Calculated properties

BaBiO3 (No. 221); rSCAN; density of states within about 0.2 eV of the Fermi level: 0.151 states/eV per atom
Na3VSSe3 (R3m); HSE06 hybrid DFT; elastic constant C33: 12.11 GPa; elastic constant C44: 6.47 GPa; Poisson's ratio (Hill average): 0.326; longitudinal speed of sound in a polycrystal: 2.640 km/s; transverse speed of sound in a polycrystal: 1.342 km/s; elastic Debye temperature: 127.7 K
CaMg2As2O8 (No. 148); SevenNet-0 (machine-learned potential); shear modulus (Hill average): 31.51 GPa; Young's modulus (Hill average): 81.17 GPa; elastic constant C11: 157.9 GPa; elastic constant C12: 76.64 GPa; elastic constant C13: 34.10 GPa; elastic constant C33: 59.94 GPa
Mg4Pt2PdAg (No. 166); PET-OMat-S (machine-learned potential); bulk modulus: 96 GPa
AuVS2 (No. 166), under 15 GPa pressure; WC; density of states within about 0.2 eV of the Fermi level: 0.391 states/eV per atom; mean Fermi velocity: 3.996 10⁵ m/s
LaPtPd2Ga2 (No. 65), (010) biaxial strain, ε = -3.6%; HSE06 hybrid DFT; computed band gap: 0.0 eV
LiYbSi (No. 187); SCAN; density of states within about 0.2 eV of the Fermi level: 0.508 states/eV per atom
C2Cl3N (No. 14), under 1.5 GPa pressure; r2SCAN+D3(BJ); electron effective mass: 1.23 electron masses